Simulation summary

Compound & Case & Theory & Remark & Result \\
\hline
nitrided SiO2 on Si(001) & added O atom (bonded to 2 Si at 1.63 Å with an angle of 135°; 1.9 Å into the amorphous SiO2 from the interface) at an N dangling bond (backed by two Si) with O in place of the N (charge 0; 1.9 Å into the amorphous SiO2 from the interface) in a stack & HSE06 ΔSCF & atoms' shifts narrowly missed their lab check; one small model of the interface & oxygen 1s binding energy minus its average over the interior of the amorphous SiO$_{2}$ lacking the defect -0.28 eV \\
(001)-oriented monoclinic HfO$_{2}$ on amorphous SiO$_{2}$ & O atom (bonded to 1 Si at 1.65 Å and 2 Hf at 2.09 to 2.12 Å; 2.4 Å from the defect's centre; 0.2 Å into the monoclinic HfO2 from the interface) at an O vacancy (charge 0; 2.6 Å into the monoclinic HfO2 from the interface) in a stack & r²SCAN ΔSCF on HSE06 geometries & atoms' shifts narrowly missed their lab check; one small model of the interface & ΔE$_{B}$(O 1s) relative to the same atom in the defect-free system 0.08 eV \\
m-HfO$_{2}$ & S$_{O}$ center, charge +2, on the O site with 3 Hf at 2.04 to 2.14 Å, atom: O with 1 S at 1.72 Å and 3 Hf at 2.15 to 2.27 Å, 1.7 Å from the defect & PBEsol ΔSCF on r²SCAN geometries & such values missed their lab check & O 1s core-level shift relative to the same site in the perfect crystal 2.40 eV; O 1s BE shift referenced to the mean over O sites in the pristine host 2.16 eV \\
clean Mo(110) & O atom (bonded to C and Si, and to Mo of the surface; one of 2 alike) of intact adsorbed Si(OEt)4, θ = 0.89 nm⁻² & PBEsol ΔSCF on r²SCAN+rVV10 geometries & not checked against measurements; partly dissociated, with a bond stretched by over 18% & core-level O 1s binding-energy shift (relative to O bonded to C and Si in gaseous Si(OEt)4, after adding the adsorbate-free surface's work function) -0.84 eV \\
amorphous InGaZnO$_{4}$ (a-InGaZnO$_{4}$) & O atom (neighbours Ga at 1.96 Å (which has 6 O), In at 2.10 Å (6 O), In at 2.14 Å (5 O); 2.59 Å from the defect) at interstitial H (charge -1; as H on metal; nearest metals In at 1.8 Å, In at 1.8 Å, Ga at 2.7 Å, Ga at 3.1 Å and In at 3.2 Å) & r²SCAN ΔSCF & not checked against measurements; a learned potential made the glass; usually not the lowest form at this charge; without the cell's charged background, about 0.2 eV higher per unit of positive charge & O 1s chemical shift in binding energy, referenced to the average of all O sites in the defect-free film -1.01 eV \\
amorphous In-Ga-Zn-O (In:Ga:Zn = 3:1:2) & O atom (neighbours Zn at 1.96 Å (which has 5 O), In at 2.05 Å (5 O), In at 2.07 Å (5 O)), no defects, quench #4 & HSE06 ΔSCF on r²SCAN geometries & not checked against measurements; a learned potential made the glass & O 1s chemical shift in binding energy, referenced to the average of all O sites in the defect-free film -0.82 eV \\
bare NiAl(110) & O atom (in OH; bonded to H, and to 2 Al and Ni of the surface; one of 2 alike) of reacted H2O2 (split into 2 × OH (on Al and Ni)), coverage 1.08 per nm² & r²SCAN ΔSCF on r²SCAN+rVV10 geometries & not checked against measurements; other products may be lower & O 1s BE shift from O bonded to H and O in H$_{2}$O$_{2}$ vapor, with the adsorbate-free surface's WF added -3.38 eV; initial-state part of the O 1s shift (relative to O bonded to H and O in gaseous H2O2, after adding the adsorbate-free surface's work function) 0.66 eV; final-state (screening) part of the O 1s shift (relative to O bonded to H and O in gaseous H2O2, after adding the adsorbate-free surface's work function) -4.04 eV \\
baddeleyite (ZrO$_{2}$) & Ru$_{Zr}$ center, charge -2, atom: O with 3 Zr at 2.12 to 2.24 Å and 1 Ru at 2.34 Å, 2.3 Å from the defect & r²SCAN ΔSCF & such values missed their lab check & O 1s core-level shift relative to the same site in the perfect crystal -0.81 eV; O 1s BE shift referenced to the mean over O sites in the pristine host -0.59 eV; O 1s BE shift due to initial-state effects, relative to the same lattice site in the pristine bulk -0.60 eV; screening contribution to the O 1s binding-energy shift with respect to the corresponding site in the pristine crystal -0.21 eV \\